The Be_Al defect in cubic ordered Ga0.25Al0.75P (P-43m) (atomically ordered alloy) was studied in DD-RSH-CAM, where its shortest Be–P separation, defect charge -1 equals 2.22 Å and its displacement of Be from the lattice site in charge state -1 equals 0.00 Å.